Simulation summary

Within ωB97M-V with measured sublimation enthalpies, the reaction W((CH3)3CN)2(N(CH3)2)2(g) + BH3(g) → W(s) + BH2N(CH3)2(g) + HN(CH3)2(g) + 3 C2H4(g) + 2 HCN(g) + 2 H2(g) (remark: this method missed its lab check) is found to have an enthalpy of reaction at 298 K of 3.91 eV.
the reaction Ru(C6H6)(chd)(g) + 31/3 O3(g) → Ru(s) + 12 CO2(g) + 7 H2O(g) (chd: 1,3-cyclohexadiene) was studied in ωB97M(2) with measured sublimation enthalpies (remark: the same calculation in ωB97M-V missed its lab check), where its enthalpy of reaction at 298 K equals -86.66 eV.